Simulation summary

r2SCAN on HSE06 geometries run on bixbyite indium oxide, Zn incorporated on the In sublattice adjacent to N incorporated on the O sublattice (Zn_In–N_O), charge +1, spin 1/2, on the In site with 6 O at a mean 2.19 Å, about C1 symmetry, nucleus: In with 5 O at 2.09 to 2.19 Å, 3.44 Å from the atom with the most spin finished: NQCC of ¹¹⁵In = 284 MHz, spin-up minus spin-down electron count in the atom's Voronoi cell = 0.001 electrons